{"formula": "iridium (211) substrate carrying an adsorbed layer of atomic carbon", "case": "1.09 nm² cell", "xc": "optB88-vdW//rev-vdW-DF2", "remark": "the surface itself rearranges; may be far too high, as forms that rebuild the surface were set aside", "mean formation energy per adsorbate (11.0 per nm², against CH4(g) and H2(g)) [eV]": 1.88, "mean formation energy per adsorbate (14.6 per nm², against CH4(g) and H2(g)) [eV]": 2.18}
{"formula": "OH(ads) layer on hex-MoSi2(10-11) (Si-term.)", "case": "1.07 nm² cell", "xc": "r²SCAN+rVV10//rev-vdW-DF2", "remark": "not checked against measurements", "mean formation energy per adsorbate (0.9 per nm², against H2O(g) and H2(g)) [eV]": -1.33, "mean formation energy per adsorbate (9.4 per nm², against H2O(g) and H2(g)) [eV]": -1.20}
{"formula": "CHC adlayer on the Ni-terminated δ-Ni2Si(100) surface (lattice parameters b < a < c)", "case": "1.05 nm² cell", "xc": "r²SCAN+rVV10//rev-vdW-DF2", "remark": "not checked against measurements", "mean formation energy per adsorbate (1.0 per nm², against CH4(g) and H2(g)) [eV]": 3.48, "mean formation energy per adsorbate (1.9 per nm², against CH4(g) and H2(g)) [eV]": 3.45, "mean formation energy per adsorbate (2.9 per nm², against CH4(g) and H2(g)) [eV]": 3.47, "mean formation energy per adsorbate (3.8 per nm², against CH4(g) and H2(g)) [eV]": 3.48, "mean formation energy per adsorbate (4.8 per nm², against CH4(g) and H2(g)) [eV]": 3.59, "mean formation energy per adsorbate (5.7 per nm², against CH4(g) and H2(g)) [eV]": 3.65}
{"formula": "Al(CH3) adsorbed on Mo(321)", "case": "1.11 nm² cell", "xc": "RPBE//rev-vdW-DF2", "remark": "not checked against measurements", "mean formation energy per adsorbate (10.8 per nm², against Al(s), CH4(g) and H2(g)) [eV]": 0.00, "mean formation energy per adsorbate (11.7 per nm², against Al(s), CH4(g) and H2(g)) [eV]": 0.18, "mean formation energy per adsorbate (12.6 per nm², against Al(s), CH4(g) and H2(g)) [eV]": 0.36}
{"formula": "O adlayer on the Al-terminated Al3Ti(110) surface", "case": "1.4 nm² cell", "xc": "rev-vdW-DF2", "remark": "not checked against measurements", "mean formation energy per adsorbate (0.7 per nm², against O2(g)) [eV]": -4.27}
{"formula": "F adatom layer on the Si/Ti-terminated TiSi2(131) slab (Strukturbericht C54, bulk lattice parameters a < b < c)", "case": "1.11 nm² cell", "xc": "RPBE//rev-vdW-DF2", "remark": "not checked against measurements; the surface itself rearranges; at best metastable in rev-vdW-DF2; may be far too high, as forms that rebuild the surface were set aside", "mean formation energy per adsorbate (18.1 per nm², against F2(g)) [eV]": -3.16}
{"formula": "surface-bound NH on the mixed Al/Ni-terminated (110) plane of NiAl", "case": "0.94 nm² cell", "xc": "rev-vdW-DF2", "remark": "not checked against measurements; the surface itself rearranges", "mean formation energy per adsorbate (10.7 per nm², against NH3(g) and H2(g)) [eV]": -0.24, "mean formation energy per adsorbate (12.8 per nm², against NH3(g) and H2(g)) [eV]": -0.09}
{"formula": "adsorbed atomic aluminum on Al-terminated RuAl(100)", "case": "1.07 nm² cell", "xc": "optB88-vdW//rev-vdW-DF2", "remark": "not checked against measurements; at best metastable in rev-vdW-DF2", "mean formation energy per adsorbate (14.9 per nm², against Al(s)) [eV]": 0.02, "mean formation energy per adsorbate (16.7 per nm², against Al(s)) [eV]": 0.06}
{"formula": "overlayer of CH3O species on the ScSi(010) slab terminated by both Sc and Si atoms (bulk axes c < a < b)", "case": "1.16 nm² cell", "xc": "optB88-vdW//rev-vdW-DF2", "remark": "not checked against measurements", "mean formation energy per adsorbate (0.9 per nm², against CH4(g), H2O(g) and H2(g)) [eV]": -0.84, "mean formation energy per adsorbate (2.6 per nm², against CH4(g), H2O(g) and H2(g)) [eV]": -0.86}
{"formula": "adlayer of RuCp on Ru/Si-terminated CsCl-type RuSi(110)", "case": "1.7 nm² cell", "xc": "r²SCAN+rVV10//rev-vdW-DF2", "remark": "not checked against measurements; a forced packing, past saturation", "mean formation energy per adsorbate (4.7 per nm², against Ru(s), CH4(g) and H2(g)) [eV]": 6.67}
{"formula": "surface-bound Al(CH3) on the mixed Al/Rh-terminated (110) plane of RhAl", "case": "1.01 nm² cell", "xc": "RPBE//rev-vdW-DF2", "remark": "not checked against measurements; at best metastable in rev-vdW-DF2", "mean formation energy per adsorbate (9.9 per nm², against Al(s), CH4(g) and H2(g)) [eV]": 0.41}
{"formula": "an adlayer of CH3C on Rh(111)", "case": "1.01 nm² cell", "xc": "r²SCAN+rVV10//rev-vdW-DF2", "remark": "a forced packing, past saturation; the slab's lower magnetic state isn't used", "mean formation energy per adsorbate (10.9 per nm², against CH4(g) and H2(g)) [eV]": 1.80, "mean formation energy per adsorbate (11.9 per nm², against CH4(g) and H2(g)) [eV]": 2.08}
{"formula": "an adlayer of N(CH3)2 on Si-terminated CoSi2(111)", "case": "1.12 nm² cell", "xc": "optB88-vdW//rev-vdW-DF2", "remark": "not checked against measurements", "mean formation energy per adsorbate (0.9 per nm², against CH4(g), NH3(g) and H2(g)) [eV]": 0.93, "mean formation energy per adsorbate (1.8 per nm², against CH4(g), NH3(g) and H2(g)) [eV]": 0.97, "mean formation energy per adsorbate (2.7 per nm², against CH4(g), NH3(g) and H2(g)) [eV]": 1.01, "mean formation energy per adsorbate (3.6 per nm², against CH4(g), NH3(g) and H2(g)) [eV]": 1.04, "mean formation energy per adsorbate (4.5 per nm², against CH4(g), NH3(g) and H2(g)) [eV]": 1.16, "mean formation energy per adsorbate (5.4 per nm², against CH4(g), NH3(g) and H2(g)) [eV]": 1.36}
{"formula": "CHC adlayer on the Si-terminated Mo3Si (110) facet", "case": "1.35 nm² cell", "xc": "rev-vdW-DF2", "remark": "not checked against measurements; the surface itself rearranges; at best metastable in rev-vdW-DF2; a forced packing, past saturation", "mean formation energy per adsorbate (12.6 per nm², against CH4(g) and H2(g)) [eV]": 3.61, "mean formation energy per adsorbate (13.3 per nm², against CH4(g) and H2(g)) [eV]": 4.10}
{"formula": "CHC adlayer on the Al-terminated θ-CuAl2(001) surface", "case": "1.46 nm² cell", "xc": "optB88-vdW//rev-vdW-DF2", "remark": "not checked against measurements", "mean formation energy per adsorbate (0.7 per nm², against CH4(g) and H2(g)) [eV]": 3.21}
{"formula": "atomic nitrogen overlayer on ZrSi2(021) (Si termination, c < a < b)", "case": "0.92 nm² cell", "xc": "rev-vdW-DF2", "remark": "not checked against measurements; the surface itself rearranges", "mean formation energy per adsorbate (17.5 per nm², against N2(g)) [eV]": -1.07, "mean formation energy per adsorbate (18.6 per nm², against N2(g)) [eV]": -1.06}
{"formula": "(10-15) face of ruthenium bearing a layer of surface-bound Me-amd", "case": "1.69 nm² cell, Me-amd: N,N'-dimethylacetamidinate", "xc": "r²SCAN+rVV10//rev-vdW-DF2", "remark": "not checked against measurements; a forced packing, past saturation", "mean formation energy per adsorbate (4.7 per nm², against CH4(g), NH3(g) and H2(g)) [eV]": 4.08}
{"formula": "CH3C adsorbed on W(110)", "case": "1.14 nm² cell", "xc": "rev-vdW-DF2", "mean formation energy per adsorbate (10.5 per nm², against CH4(g) and H2(g)) [eV]": 1.21}
{"formula": "an adlayer of Me-amd on Ni/Si-terminated NiSi(111)", "case": "1.54 nm² cell, Me-amd: N,N'-dimethylacetamidinate", "xc": "optB88-vdW//rev-vdW-DF2", "remark": "not checked against measurements; the surface itself rearranges; a forced packing, past saturation", "mean formation energy per adsorbate (5.2 per nm², against CH4(g), NH3(g) and H2(g)) [eV]": 4.40}
{"formula": "F adlayer on the mixed N/Ti-terminated TiN(100) surface", "case": "1.07 nm² cell", "xc": "rev-vdW-DF2", "remark": "not checked against measurements; the surface itself rearranges; at best metastable in rev-vdW-DF2; may be far too high, as forms that rebuild the surface were set aside", "mean formation energy per adsorbate (16.8 per nm², against F2(g)) [eV]": -3.32}
{"formula": "Cl adlayer on the mixed Al/Ir-terminated IrAl(110) surface", "case": "1.02 nm² cell", "xc": "r²SCAN+rVV10//rev-vdW-DF2", "remark": "not checked against measurements; the surface itself rearranges", "mean formation energy per adsorbate (9.8 per nm², against Cl2(g)) [eV]": -1.86}
{"formula": "nickel (111) substrate carrying an adsorbed layer of atomic iodine", "case": "0.85 nm² cell", "xc": "RPBE//rev-vdW-DF2", "remark": "not checked against measurements", "mean formation energy per adsorbate (1.2 per nm², against I2(g)) [eV]": -1.50, "mean formation energy per adsorbate (2.4 per nm², against I2(g)) [eV]": -1.47, "mean formation energy per adsorbate (3.5 per nm², against I2(g)) [eV]": -1.45, "mean formation energy per adsorbate (4.7 per nm², against I2(g)) [eV]": -1.44, "mean formation energy per adsorbate (5.9 per nm², against I2(g)) [eV]": -1.18, "mean formation energy per adsorbate (7.1 per nm², against I2(g)) [eV]": -0.94}
{"formula": "CH adlayer on the Si-terminated IrSi(011) surface (axes b < a < c)", "case": "1.57 nm² cell", "xc": "r²SCAN+rVV10//rev-vdW-DF2", "remark": "not checked against measurements; the surface itself rearranges", "mean formation energy per adsorbate (7.6 per nm², against CH4(g) and H2(g)) [eV]": 1.81, "mean formation energy per adsorbate (10.2 per nm², against CH4(g) and H2(g)) [eV]": 1.91, "mean formation energy per adsorbate (10.8 per nm², against CH4(g) and H2(g)) [eV]": 2.00, "mean formation energy per adsorbate (11.4 per nm², against CH4(g) and H2(g)) [eV]": 2.07, "mean formation energy per adsorbate (12.1 per nm², against CH4(g) and H2(g)) [eV]": 2.12, "mean formation energy per adsorbate (12.7 per nm², against CH4(g) and H2(g)) [eV]": 2.21}
{"formula": "an adlayer of atomic O on Si-terminated TiSi(210) (axes b < c < a)", "case": "0.97 nm² cell", "xc": "optB88-vdW//rev-vdW-DF2", "remark": "not checked against measurements; the surface itself rearranges; at best metastable in rev-vdW-DF2; may be far too high, as forms that rebuild the surface were set aside", "mean formation energy per adsorbate (19.5 per nm², against O2(g)) [eV]": -3.84}
{"formula": "CH3C adlayer on the Si-terminated WSi2(112) surface (tetragonal phase)", "case": "1.24 nm² cell", "xc": "optB88-vdW//rev-vdW-DF2", "remark": "not checked against measurements; the surface itself rearranges", "mean formation energy per adsorbate (5.6 per nm², against CH4(g) and H2(g)) [eV]": 1.60, "mean formation energy per adsorbate (6.4 per nm², against CH4(g) and H2(g)) [eV]": 1.65, "mean formation energy per adsorbate (8.0 per nm², against CH4(g) and H2(g)) [eV]": 1.80, "mean formation energy per adsorbate (8.8 per nm², against CH4(g) and H2(g)) [eV]": 1.98}
{"formula": "an adlayer of atomic O on Cu(111)", "case": "0.9 nm² cell", "xc": "RPBE//rev-vdW-DF2", "remark": "the surface itself rearranges; at best metastable in rev-vdW-DF2", "mean formation energy per adsorbate (8.9 per nm², against O2(g)) [eV]": -1.03}
{"formula": "N adlayer on the Al-terminated Al3Ta(110) surface", "case": "1.4 nm² cell", "xc": "optB88-vdW//rev-vdW-DF2", "remark": "not checked against measurements; the surface itself rearranges; at best metastable in rev-vdW-DF2; lies above a mixture of thinner and denser layers in rev-vdW-DF2; may be far too high, as forms that rebuild the surface were set aside", "mean formation energy per adsorbate (8.6 per nm², against N2(g)) [eV]": -1.00, "mean formation energy per adsorbate (10.8 per nm², against N2(g)) [eV]": -0.99}
{"formula": "CN adlayer on the Si-terminated Mo5Si3 (110) facet", "case": "1.01 nm² cell", "xc": "rev-vdW-DF2", "remark": "not checked against measurements; the surface itself rearranges", "mean formation energy per adsorbate (9.9 per nm², against CH4(g), NH3(g) and H2(g)) [eV]": 2.79, "mean formation energy per adsorbate (10.9 per nm², against CH4(g), NH3(g) and H2(g)) [eV]": 2.90}
{"formula": "adlayer of iPr-amd on Co/Si-terminated CoSi(100)", "case": "1.56 nm² cell, iPr-amd: N,N'-diisopropylacetamidinate", "xc": "optB88-vdW//rev-vdW-DF2", "remark": "not checked against measurements", "mean formation energy per adsorbate (0.6 per nm², against CH4(g), NH3(g) and H2(g)) [eV]": 4.46, "mean formation energy per adsorbate (1.3 per nm², against CH4(g), NH3(g) and H2(g)) [eV]": 4.41, "mean formation energy per adsorbate (1.9 per nm², against CH4(g), NH3(g) and H2(g)) [eV]": 4.72}
{"formula": "adlayer of TaCp on Si-terminated TaSi2(10-12)", "case": "1.53 nm² cell", "xc": "rev-vdW-DF2", "remark": "not checked against measurements; the surface itself rearranges; a forced packing, past saturation", "mean formation energy per adsorbate (4.6 per nm², against Ta(s), CH4(g) and H2(g)) [eV]": 4.98, "mean formation energy per adsorbate (5.2 per nm², against Ta(s), CH4(g) and H2(g)) [eV]": 5.71}
{"formula": "CH3C adsorbate layer on the N termination of ε-TaN(10-11)", "case": "1.12 nm² cell", "xc": "optB88-vdW//rev-vdW-DF2", "remark": "not checked against measurements", "mean formation energy per adsorbate (0.9 per nm², against CH4(g) and H2(g)) [eV]": 0.76, "mean formation energy per adsorbate (3.6 per nm², against CH4(g) and H2(g)) [eV]": 0.78, "mean formation energy per adsorbate (5.4 per nm², against CH4(g) and H2(g)) [eV]": 1.45, "mean formation energy per adsorbate (6.3 per nm², against CH4(g) and H2(g)) [eV]": 1.68, "mean formation energy per adsorbate (7.1 per nm², against CH4(g) and H2(g)) [eV]": 1.85}
{"formula": "layer of P adatoms on the Mo/N-terminated β-Mo2N(001) surface", "case": "1.08 nm² cell", "xc": "RPBE//rev-vdW-DF2", "remark": "not checked against measurements", "mean formation energy per adsorbate (0.9 per nm², against PH3(g) and H2(g)) [eV]": -2.02, "mean formation energy per adsorbate (3.7 per nm², against PH3(g) and H2(g)) [eV]": -1.77, "mean formation energy per adsorbate (5.6 per nm², against PH3(g) and H2(g)) [eV]": -1.52, "mean formation energy per adsorbate (9.3 per nm², against PH3(g) and H2(g)) [eV]": -0.84, "mean formation energy per adsorbate (13.0 per nm², against PH3(g) and H2(g)) [eV]": -0.50, "mean formation energy per adsorbate (16.7 per nm², against PH3(g) and H2(g)) [eV]": -0.26}